DFT results

1. Ti6PdSb2 (space group P31m), neutral Ti vacancy (13-fold site), 27-atom cell, from the pure elements: DFT (PBEsol) formation energy 2.31 eV